Simulation summary

When barium cerium chloride (BaCeCl4) (space group C2/c) is calculated with r2SCAN+U, the average volume per atom is 30 A^3/atom.
When Tl2BaSn2S4 (space group C2/m) is calculated with r2SCAN+rVV10, the average volume per atom is 29 A^3/atom.